compound & space group & method & V/N [A^3/atom] \\
\hline
CdPdO2 & Pmna & r²SCAN & 14.0 \\
ordered RbTe$_{0.5}$S$_{0.5}$ & Pnma & r2SCAN+rVV10 & 35.7 \\
Dy5Hf3N8 & R-3m & r²SCAN & 13.2 \\
SrLaCu$_4$ & Pmmm & r²SCAN & 21.3 \\